Task: estimate the HSE06 hybrid DFT result for thortveitite-type YPS (at 3 GPa).
Answer: calculated E$_g$ 6.7 eV

Q: What does HISS give for pyrite-type platinum dinitride (-1.6% biaxial strain in the (001) plane)?
A: The calculated E$_g$ is 3.5 eV.

Q: What does r2SCAN meta-GGA give for CdMg$_2$Li$_9$O$_3$ (space group No. 164) (on the lattice of Li9Mg2CoO3)?
A: The calculated E$_g$ is 0.0 eV.

Task: estimate the HSE12s result for Fe3RhSi4 (space group R3).
Answer: calculated E$_g$ 0.0 eV

Q: What does GGA-PBEsol give for Sr3Fe2SnS9 (space group P-3m1)?
A: The calculated E$_g$ is 0.0 eV.

Task: estimate the HSE06 hybrid DFT result for W$_{2}$TiMoS$_{8}$ (space group P3m1) (+1.6% biaxial strain in the (0001) plane, other dimensions held).
Answer: calculated E$_g$ 0.0 eV

Q: What does LAK give for VTaO$_5$ (space group No. 26) (+3% biaxial strain in the (001) plane)?
A: The calculated E$_g$ is 1.9 eV.

Q: What does HSE06 hybrid DFT give for Al$_3$InP$_4$ (space group No. 38) (+2% biaxial strain in the (100) plane, other dimensions held)?
A: The calculated E$_g$ is 2.1 eV.

Q: What does HSE06 hybrid DFT give for Pt$_4$Zr$_3$Sb$_4$ (space group No. 121)?
A: The calculated E$_g$ is 1.4 eV.

Q: What does HSE06 hybrid DFT give for GaIn$_3$Sb$_4$ (space group No. 121) (-1% uniaxial strain along [110])?
A: The calculated E$_g$ is 0.3 eV.

Task: estimate the DD-RSH-CAM result for Al$_2$HfF$_8$ (space group No. 12).
Answer: calculated E$_g$ 5.8 eV

Q: What does r2SCAN0 give for HfMnF$_6$ (space group No. 225) (spins parallel)?
A: The calculated E$_g$ is 7.2 eV.

Q: What does HSE06 hybrid DFT give for Ge3Sn8C (space group P3m1) (+3% biaxial strain in the (0001) plane, other dimensions held)?
A: The calculated E$_g$ is 0.0 eV.

Q: What does HSE06+D3(BJ) give for Cu3NO4 (space group P-3m1)?
A: The calculated E$_g$ is 1.4 eV.

Task: estimate the vdW-DF-cx result for SnPbLi$_2$S$_2$Se$_2$ (space group No. 3) (+1.5% biaxial strain in the (001) plane).
Answer: calculated E$_g$ 1.8 eV

Q: What does HSE06 hybrid DFT give for GaAl6P2As5 (space group Imm2)?
A: The calculated E$_g$ is 2.1 eV.

Q: What does rSCAN give for AlNiPdHf (space group No. 164)?
A: The calculated E$_g$ is 0.0 eV.

Q: What does mBJ give for M'-lutetium orthotantalate (-2% biaxial strain in the (100) plane)?
A: The calculated E$_g$ is 5.3 eV.

Q: What does HSE06 hybrid DFT give for Cu2Al2Se2TeS (space group P1)?
A: The calculated E$_g$ is 2.2 eV.

Q: What does HSE06 hybrid DFT give for CoIrMo$_2$ (space group No. 123)?
A: The calculated E$_g$ is 0.0 eV.

Q: What does PBEsol+D3 give for Al$_2$Li$_2$SeTe$_3$ (space group No. 5)?
A: The calculated E$_g$ is 2.3 eV.

Task: estimate the PBEsol+SOC result for AuVTi$_2$ (space group No. 40).
Answer: calculated E$_g$ 0.0 eV

Task: estimate the HSE06+D3(BJ) result for HgB$_2$C$_8$N$_8$ (space group No. 164).
Answer: calculated E$_g$ 6.3 eV

Q: What does PBEsol+SOC give for VPd3 (space group Pm-3m) (+0.5% biaxial strain in the (001) plane)?
A: The calculated E$_g$ is 0.0 eV.